Computed values

crystal	case	method	remark	result
an O vacancy with added N near the interface of orthorhombic Hf0.5Zr0.5O2(100) on amorphous SiO2	0.7 Å into the orthorhombic Hf0.5Zr0.5O2 from interface 1	r2SCAN	one site in one model; a lower state of another sort isn't counted; not checked against measurements	binding energy (positive if bound) relative to a free N atom (Fermi level at mid-gap of orthorhombic Hf0.5Zr0.5O2) 3.05 eV
near-interface O vacancy plus N at the 4H-SiC(0001)/Al₂O₃ interface	depth 0.8 Å in a-Al₂O₃ from interface 1, on Si-face 4H-SiC (0001)	HSE06	one site in one model; includes a wider rearrangement of the stack; not checked against measurements	binding energy (positive if bound) relative to a free N atom (charge 0 before and after) 5.69 eV; binding energy (positive if bound) relative to a free N atom (Fermi level at mid-gap of 4H-SiC) 6.32 eV; binding energy (positive if bound) relative to a free N atom (Fermi level at the CBM of 4H-SiC) 7.88 eV
N-decorated O vacancy near the interface of amorphous SiO₂ on amorphous InGaZnO₄	3.3 Å into the a-InGaZnO₄ from interface 1	r2SCAN	one site in one model; includes a wider rearrangement of the stack; a lower structure may be missing; the passivant doesn't stay bonded at the defect; an unsure charge correction; not checked against measurements	binding energy (positive if bound) relative to a free N atom (Fermi level at the VBM of amorphous InGaZnO4) 7.02 eV; binding energy (positive if bound) relative to a free N atom (Fermi level at mid-gap of amorphous InGaZnO4) 4.76 eV
O vacancy with added N near the interface of amorphous Al₂O₃ on monolayer WSe₂	1.7 Å into the a-Al₂O₃ from interface 1	HSE06+D3(BJ)	one site in one model; a lower structure may be missing; not checked against measurements	binding energy (positive if bound) relative to a free N atom (Fermi level at the VBM of monolayer WSe2) 4.73 eV
Si-Si + N complex at a regular bond near the Si₄O₅N₂/Si(001) interface	in the silicon, 1.0 Å away from interface 1	HISS	one site in one model; not checked against measurements	binding energy (positive if bound) relative to a free N atom (charge 0 before and after) 4.85 eV; binding energy (positive if bound) relative to a free N atom (Fermi level at the VBM of Si) 4.85 eV; binding energy (positive if bound) relative to a free N atom (Fermi level at mid-gap of Si) 5.11 eV; binding energy (positive if bound) relative to a free N atom (Fermi level at the CBM of Si) 5.81 eV
O vacancy with one extra N atom near the interface between (001)-oriented bixbyite In₂O₃ and an amorphous Al₂O₃ overlayer	5.2 Å into the a-Al₂O₃ from interface 1	HSE06	one site in one model; a nearby site is lower; a lower state of another sort isn't counted; a lower structure may be missing; the passivant doesn't stay bonded at the defect; includes a wider rearrangement of the stack; its depth differs with its charge; not checked against measurements	binding energy (positive if bound) relative to a free N atom (Fermi level at the VBM of bixbyite In2O3) 10.10 eV
N-decorated O vacancy near the interface of amorphous Al₂O₃ on amorphous InGaZnO₄	5.1 Å into the a-Al₂O₃ from interface 2	HISS	one site in one model; includes a wider rearrangement of the stack; a lower structure may be missing; the defect moves or rebonds away from this site; a nearby site is lower; a lower state of another sort isn't counted; an unsure charge correction; not checked against measurements	binding energy (positive if bound) relative to a free N atom (Fermi level at mid-gap of amorphous InGaZnO4) 3.66 eV
near-interface V_O–N defect in the Al₂O₃/In₀.₅Ga₀.₅As(110) stack	0.3 Å from Al₂O₃/In₀.₅Ga₀.₅As interface 1 on the upper (110) face of In₀.₅Ga₀.₅As, within the amorphous Al₂O₃	r2SCAN	one site in one model; includes a wider rearrangement of the stack; not checked against measurements	binding energy (positive if bound) relative to a free N atom (charge 0 before and after) 5.74 eV; binding energy (positive if bound) relative to a free N atom (Fermi level at the VBM of In0.5Ga0.5As) 5.74 eV; binding energy (positive if bound) relative to a free N atom (Fermi level at mid-gap of In0.5Ga0.5As) 5.74 eV; binding energy (positive if bound) relative to a free N atom (Fermi level at the CBM of In0.5Ga0.5As) 5.74 eV
N-decorated O vacancy near the interface of amorphous HfO₂ on amorphous SiO₂	0.3 Å into the a-HfO₂ from interface 1	r2SCAN	one site in one model; not checked against measurements	binding energy (positive if bound) relative to a free N atom (charge +1 before and after) 4.12 eV; binding energy (positive if bound) relative to a free N atom (charge 0 before and after) 5.07 eV; binding energy (positive if bound) relative to a free N atom (Fermi level at the CBM of amorphous HfO2) 8.69 eV
N-decorated O vacancy near the interface of amorphous ZrO₂ on amorphous SiO₂	0.3 Å into the a-ZrO₂ from interface 1	HISS	one site in one model; a lower structure may be missing; the defect moves or rebonds away from this site; includes a wider rearrangement of the stack; not checked against measurements	binding energy (positive if bound) relative to a free N atom (charge +2 before and after) 1.13 eV
N-decorated O vacancy near the interface of amorphous Al₂O₃ on amorphous InGa₃Zn₂O₈	5.2 Å into the a-Al₂O₃ from interface 1	HSE06	one site in one model; a lower structure may be missing; includes a wider rearrangement of the stack; not checked against measurements	binding energy (positive if bound) relative to a free N atom (charge +2 before and after) 2.31 eV
N-decorated O vacancy near the interface of amorphous La₂O₃ on amorphous SiO₂	1.8 Å into the a-La₂O₃ from interface 1	HSE06	one site in one model; not checked against measurements	binding energy (positive if bound) relative to a free N atom (charge 0 before and after) 5.82 eV; binding energy (positive if bound) relative to a free N atom (Fermi level at the CBM of amorphous La2O3) 8.55 eV